Computed values

HSE06 at r²SCAN's lattice gives an As–C defect pair (As_C–Cᵢ) in diamond (carbon) (charge 0, Cs symmetry, local vibrational mode: the 2nd highest of 4 found about its light atoms, mostly of atoms other than the defect's C) (remark: the defect's name may not fit its relaxed structure; the defect has a further local mode, which wasn't calculated) an ω_harm of 1649 1/cm.
r²SCAN+rVV10 gives the band of the O-H stretch of hydrogen-bonded OH bonded to Si (the lower in wavenumber of 2 such; one mode per cell) at the reacting site before the step O-H* + O-SiH3* → (O)2SiH2* + H2 (earlier: SiH3(NiPr2) binds at O-H and loses NiPr2 as HNiPr2) on a-SiO₂ terminated by OH at an areal density of 4.1 nm⁻² (cell area 1.5 nm²) (remark: such values missed their lab check in r2SCAN+rVV10; one small patch, and a learned potential made the glass) a harmonic vibrational wavenumber ν̃ of 3464 1/cm and a ν̃_harm with H replaced by ²H of 2525 1/cm.
RPBE at r²SCAN's lattice gives a C–O defect pair (C_Si–Oᵢ) in silicon (charge 0, Cs symmetry, local vibrational mode: the highest of 5, an asymmetric Si-O-Si stretch) a vibrational wavenumber in the harmonic approximation using a cell with 64 sites and a single k point of 1087 1/cm.
r²SCAN+rVV10 gives the band of the bend of OH bonded to two Al (the highest in wavenumber of 3 such; 3 modes per cell) at the reacting site before the step O-H* + SiMe3(NMe2) → O-SiMe3* + HNMe2 on hydroxyl-terminated α-Al₂O₃(0001) (15.3 μ-OH/nm²) (cell area 1.4 nm²) (remark: such values missed their lab check in r2SCAN+rVV10) an intensity-weighted mean harmonic frequency of 923 1/cm and a ν̃_harm with H replaced by ²H of 692 1/cm.
ωB97X-D3(BJ) predicts that gaseous HfH2 (name: hafnium dihydride) has a harmonic frequency 1 of 3 (lowest to highest) of 589 1/cm, a harmonic frequency 2 of 3 (lowest to highest) of 1667 1/cm and a harmonic frequency 3 of 3 (lowest to highest) of 1696 1/cm.
rev-vdW-DF2 predicts that the band of the bend of CH bonded to two C (the 6th highest in wavenumber of 9 such; 3 modes per cell) at the reacting site after the step OH* + aniline → NHPh* + H2O on (-111) facet of monoclinic HfO₂ hydroxylated to 2.3 terminal and 2.3 bridging OH sites per nm² (cell area 1.3 nm²) (remark: such values missed their lab check in r2SCAN+rVV10; the product may have lower forms) has an intensity-weighted mean harmonic frequency of 974 1/cm.
DFT-r2SCAN gives a vacancy of O next to interstitial H in HfZrO4 [Pc] (polar orthorhombic phase, Hf and Zr in alternate (001) planes, charge -2, at a 3-fold site of O, C1 symmetry, local vibrational mode: the highest of 2) an ω_harm of 1586 1/cm and a harmonic vibrational frequency of the deuterated defect (H → D) of 1126 1/cm.
RPBE at r²SCAN's lattice gives a N–P defect pair (N_O–P_Si) in zircon-type hafnium silicate (charge -2, Cs symmetry, local vibrational mode: the 3rd highest of 3, in a phonon gap) (remark: its lab check passed, but had no case like this) an ω_harm of 772 1/cm.
DFT-r2SCAN predicts that a H interstitial defect (Hᵢ) in wurtzite beryllium oxide [P6₃mc, #186] (charge -1, C3v symmetry, local vibrational mode: the 2nd highest of 2) has an ω_harm of 1686 1/cm and a harmonic vibrational frequency of the deuterated defect (H → D) of 1230 1/cm.
DFT-r2SCAN gives a vacancy–H defect pair (V_O–Hᵢ) in cassiterite (tin dioxide) (charge +1, C2v symmetry, local vibrational mode: the highest of 3) (remark: the H fills the vacancy) an ω_harm of 1085 1/cm, a harmonic vibrational frequency of the deuterated defect (H → D) of 813 1/cm and a ¹⁸O-labelled mode wavenumber in the harmonic approximation (label replacing one ¹⁶O at 2.56 Å from the H of the defect) of 1083 1/cm.
ωB97X-D3(BJ) gives gaseous YI2⁻ (singlet, anion of: yttrium diiodide) a harmonic frequency 1 of 4 (lowest to highest) of 17 1/cm, a harmonic frequency 2 of 4 (lowest to highest) of 23 1/cm, a harmonic frequency 3 of 4 (lowest to highest) of 134 1/cm and a harmonic frequency 4 of 4 (lowest to highest) of 241 1/cm.
rev-vdW-DF2 gives the band of the rock of CH3 bonded to Ru and Si (mixed with the rock of CH3 bonded to Si; the 3rd highest in wavenumber of 3 such; 3 modes per cell) at the reacting site before the step Cl* + SiMe3* → SiMe3Cl (earlier: SiMe3Cl dissociates at its bond to Cl) on bare Ru(0001) (1.0 nm² cell) (remark: such values missed their lab check in r2SCAN+rVV10) an intensity-weighted mean harmonic frequency of 693 1/cm.